Calculated properties

With HSEsol, we obtain for the (11-20) surface of Li4ZnN2 in R-3m (3.6 Å film) a calculated electronic band gap of 1.73 eV.